{"formula": "ZnPtMg2Sr", "sg": "I4mm", "xc": "PBEsol", "electrical resistivity at 300 K [μΩ cm]": 14.4}
{"formula": "ZnPdCa4", "sg": "P4/mmm", "xc": "r²SCAN", "e-ph resistivity at 300 K (I ∥ ab) [μΩ cm]": 19.96, "phonon-limited electrical resistivity ρc at 300 K [μΩ cm]": 11.15, "electron-phonon coupling constant λ": 0.209, "electron MFP at 300 K [nm]": 13.40}
{"formula": "ZnMoNb2", "sg": "P4/mmm", "case": "-0.75% uniaxial strain along [110]", "xc": "optB88-vdW", "remark": "doubtful", "average Fermi velocity [10⁵ m/s]": 4.044}
{"formula": "Bi3Mg4Cs", "sg": "P4/mmm", "xc": "r2SCAN+SOC", "calculated direct gap Eg,dir [eV]": 0.705}
{"formula": "MgCd2S2Te", "sg": "P3m1", "case": "+4.5% biaxial strain in the (0001) plane", "xc": "r²SCAN", "remark": "without LO-TO splitting", "highest optical phonon frequency at Γ [1/cm]": 293}
{"formula": "trigonal BaSi2", "case": "-2.25% biaxial strain in the (11-20) plane", "xc": "r²SCAN", "calculated band gap [eV]": 0.00, "experiment": "unstrained BaSi2 (orthorhombic, BaSi2 type, Pnma): band gap = 1.3 eV (300 K, indirect; one of two listed values)"}
{"formula": "Cd2Pb2S3Te", "sg": "Pm", "case": "+1.5% uniaxial strain along [010]", "xc": "HISS", "calculated band gap [eV]": 1.96}
{"formula": "Al3Ir2Ca", "sg": "P4/mmm", "xc": "HSE06", "compression modulus [GPa]": 128}